Computed values

SeSnTe, sheet, parallel bilayer, Te-on-Se stacking; DFT (LDA); DOS within ~0.2 eV of EF: 0.442 states/eV per atom
ordered In0.5GaAl0.5O3 in R3, #146; MACE-MPA-0 (machine-learned potential); mean atomic volume: 10.4 Å³/atom
VFe2Al in Fm-3m; DFT-PBE; DOS within ~0.4 eV of EF: 0.296 states/eV per atom
ordered PtS0.5Te0.5, sheet, parallel bilayer, S-on-Te stacking; DFT (LDA) (remark: doubtful); electron work function: 4.85 eV
PbBr2, sheet; optB88-vdW; ionization potential (IP): 7.25 eV
ordered ZnTe0.25S0.25Se0.5 in P3m1, #156, superlattice period 1 + 1; r2SCAN+D3(BJ); hole effective mass mh* harmonically averaged over directions: 0.316 m_e
BiSbSeTe2, sheet, bilayer, 180° twist, Te on top of Te; PBE+D3(BJ); bilayer E_bind per unit area: 0.237 J m⁻²
GaS, sheet, two monolayers stacked with a 180° twist, sulfur over hollow sites; HSE06@PBE; conduction band minimum below the vacuum level: 3.54 eV
ordered ZnTe0.25Se0.25S0.5 in Cm, #8, superlattice period 1 + 1; Stillinger-Weber (force field); mean atomic volume: 22.9 Å³/atom
I6KPb2Tl in Amm2, #38, superlattice period 1 + 1; DFT-PBEsol (remark: doubtful); hole effective mass mh* harmonically averaged over directions: 0.600 m_e
B2CTe, sheet, bilayer, 180° twist, B on top of B; DFT (LDA) (remark: doubtful); electron work function: 3.17 eV
Br2Pd in R-3m, #166; vdW-DF-cx; ΔEf: -0.48 eV atom⁻¹; vs observed: Br2Pd (P21/c): formation enthalpy -104 kJ/mol
O6ReScSr2 in Fm-3m, #225; DFT-r2SCAN (remark: doubtful); spin polarisation of the electronic states near the Fermi level: 89.12 %; largest single-site spin moment (m_max): 1.557 Bohr magnetons
PtSSe, sheet, two layers, parallel, Se over S; PBE+D3(BJ); theoretical direct gap Eg,dir: 1.021 eV
Cd3SSeTe in Pmm2, #25, superlattice period 1 + 1; DFT-PBEsol; electron effective mass m*: 0.06 m_e
Ga2SeS, sheet, two layers, turned 180°, S over a hollow; rSCAN; theoretical direct gap Eg,dir: 2.168 eV
HfTiTaNbN4 in P2, 2 + 2 superlattice; DFT-PBEsol; ΔEf: -1.57 eV atom⁻¹
Cl2Co, sheet, parallel bilayer, Cl-on-Co stacking; DFT-PBEsol; conduction band minimum below the vacuum level: 5.70 eV
InSe, sheet; PBE+D3; theoretical direct gap Eg,dir: 1.746 eV
MnO3Sr in P6_3/mmc, #194; WC; largest single-site spin moment (m_max): 2.548 Bohr magnetons; vs observed: MnO3Sr (cubic perovskite, Pm-3m): ordered moment 2.6 μB (for Mn)
Sb2Se2Te, sheet, parallel bilayer, Se-on-Te stacking; DFT (LDA) (remark: doubtful); conduction band minimum below the vacuum level: 4.49 eV
AsGaInN in Pm, #6, superlattice period 1 + 1; DFT-PBEsol; average Ga nearest-neighbor distance: 2.000 Å; average In nearest-neighbor distance: 2.221 Å
ordered Al0.5Ga0.5P0.5Sb0.5 in Pm, #6, superlattice period 2 + 2; DFT (LDA); mean atomic volume: 23.8 Å³/atom
HfScV2Al4Sb4 in C222, 1 + 1 superlattice; DFT-PBEsol; theoretical VBM–CBM gap: 0.00 eV